Calculated properties

CaIrNi (C2/m), neutral iridium-on-nickel antisite, 36 atoms per supercell, pure elements as reference / optB88-vdW (remark: doubtful: it includes the strain energy of another functional's geometry) / energy of formation -0.29 eV
Ga3AlNAs3 (Pmm2), neutral vacant arsenic site (site 2 of 3), 32 atoms per supercell, pure elements as reference / r2SCAN+D3(BJ) / energy of formation 2.75 eV
NaAsS2 (Cc), neutral As-on-Na antisite, 32-atom cell, from the pure elements / PBEsol / energy of formation 2.97 eV
FrAsTeO6 (P312), neutral O vacancy, 27-atom cell, from the pure elements / HSE06 (remark: doubtful: it includes the strain energy of another functional's geometry) / energy of formation 2.15 eV
In5Ga2P3As4 (Cm), neutral vacant arsenic site (site 2 of 4), 42 atoms per supercell, pure elements as reference / AM05 (remark: doubtful: it includes the strain energy of another functional's geometry) / energy of formation 2.11 eV
TiCo6Si5 (P2/m), neutral Si vacancy (12-fold site), 48-atom cell, from the pure elements / PBEsol / energy of formation 1.09 eV
NaIn2GaF6 (Fm-3m), neutral lithium interstitial, 40 atoms per supercell, pure elements as reference / LDA (remark: doubtful: it includes the strain energy of another functional's geometry) / energy of formation -0.27 eV
SrNbO3 (R-3c), neutral Nb vacancy, 40-atom cell, from the pure elements / PBEsol / energy of formation 2.07 eV
Mo2VO6 (P42/mnm), neutral vacant oxygen site (site 1 of 2), 36 atoms per supercell, pure elements as reference / r²SCAN / energy of formation 5.13 eV
Zn8S5Se3 (R3m), neutral Zn vacancy (site 8 of 8), 48-atom cell, from the pure elements / HSE06 (remark: doubtful: it includes the strain energy of another functional's geometry) / energy of formation 5.09 eV
Ti2Ta2CoAl7 (Imm2), neutral vacant titanium site (site 1 of 2), 24 atoms per supercell, pure elements as reference / r²SCAN / energy of formation 2.44 eV
ZrRhAs (F-43m), neutral vacant zirconium site, 24 atoms per supercell, pure elements as reference / MACE-MPA-0 (machine-learned potential) / energy of formation 3.39 eV
ScCu4P2 (P42/mnm), neutral copper-on-scandium antisite, 28 atoms per supercell, pure elements as reference / r2SCAN+D3(BJ)-ATM (remark: doubtful: it includes the strain energy of another functional's geometry) / energy of formation 3.84 eV
La2Rh2Au (Cmmm), neutral Au-on-Rh antisite, 25-atom cell, from the pure elements / PBEsol / energy of formation -0.18 eV
Ni5Ga6 (C2/m), neutral oxygen interstitial, supercell size: 33 atoms, chemical potential limit: Ni-rich / r²SCAN / energy of formation 0.49 eV
Bi4Sb2Se3Te6 (P3m1), neutral selenium-on-tellurium antisite (site 3 of 6), 60 atoms per supercell, pure elements as reference / r2SCAN+D3(BJ) / energy of formation -0.09 eV
La5ZnPb3 (P63/mcm), neutral vacant zinc site, 36 atoms per supercell, pure elements as reference / PBEsol / energy of formation 0.45 eV
SrPt2O6 (P-31m), neutral Pt vacancy, 27-atom cell, from the pure elements / r²SCAN / energy of formation 7.02 eV
ZnHfN2 (I-42d), neutral Hf-on-Zn antisite, 32-atom cell, from the pure elements / r2SCAN+rVV10 (remark: doubtful: it includes the strain energy of another functional's geometry) / energy of formation -0.80 eV
ordered In0.5Ga0.25Al0.25P (Pm), neutral vacant indium site (site 2 of 4), 32 atoms per supercell, pure elements as reference / HSE06 (remark: doubtful: it includes the strain energy of another functional's geometry) / energy of formation 4.98 eV
TiCoAl4 (Amm2), neutral vacant aluminum site (site 2 of 4), 36 atoms per supercell, pure elements as reference / HSE06 (remark: doubtful: it includes the strain energy of another functional's geometry) / energy of formation 1.81 eV
Ca3Ir2Ga (R-3c), neutral iridium self-interstitial, 24 atoms per supercell, pure elements as reference / HSE06 (remark: doubtful: it includes the strain energy of another functional's geometry) / energy of formation -0.04 eV
InBi (indium bismuthide) (I4/m), neutral indium-on-bismuth antisite, supercell size: 24 atoms, chemical potential limit: In-rich / PET-OMAD-S (machine-learned potential) / energy of formation 0.15 eV
Cu2ZnGeS2Se2 (Fmm2), neutral vacant germanium site, 32 atoms per supercell, pure elements as reference / r²SCAN / energy of formation 2.69 eV
HgZn6S5Se2 (R3m), neutral S vacancy (site 1 of 5), 42-atom cell, from the pure elements / HSE06 (remark: doubtful: it includes the strain energy of another functional's geometry) / energy of formation 3.89 eV
ordered La3SnTe1.5S0.5 (P-1), neutral hydrogen interstitial, 36 atoms per supercell, pure elements as reference / r2SCAN+rVV10 (remark: doubtful: it includes the strain energy of another functional's geometry) / energy of formation -0.34 eV
Ti3W (Cmcm), neutral vacant titanium site (14-fold site), supercell size: 32 atoms, chemical potential limit: W-rich / PBEsol / energy of formation 2.00 eV
ordered AlP0.75As0.25 (Pmm2), neutral vacant arsenic site, 32 atoms per supercell, pure elements as reference / HSE06 / energy of formation 4.33 eV
Zr5TiZn6 (Cmmm), neutral titanium-on-zinc antisite (next to 1 Ti, 6 Zn and 7 Zr), 36 atoms per supercell, pure elements as reference / r²SCAN / energy of formation 1.28 eV
Ru2CuZn9 (P4/mmm), neutral zinc-on-copper antisite, 48 atoms per supercell, pure elements as reference / PBEsol / energy of formation 0.20 eV
Pb6S4SeTe (Cm), neutral Te-on-S antisite (site 2 of 4), 36-atom cell, from the pure elements / PET-OMAD-S (machine-learned potential) (remark: doubtful: it includes the strain energy of another functional's geometry) / energy of formation 0.38 eV
Zr2Ta3C5 (I4/mmm), neutral vacant carbon site (next to 6 Ta), 50 atoms per supercell, pure elements as reference / r²SCAN / energy of formation 0.59 eV